Simulation summary

1. amorphous InGaZnO4 of low density (4.75 g/cm³), In atom (bonded to 5 O; 3.44 Å from the defect) at interstitial H (charge +1; as a hydroxyl; nearest metals Zn at 2.5 Å, In at 2.6 Å, Ga at 2.6 Å, Zn at 2.6 Å and Zn at 2.8 Å): r²SCAN (remark: such values missed their lab check, which had only other elements; a learned potential made the glass; includes a lasting rearrangement of the glass) quadrupole coupling C_Q of ¹¹⁵In 368 MHz, field-gradient asymmetry η 0.55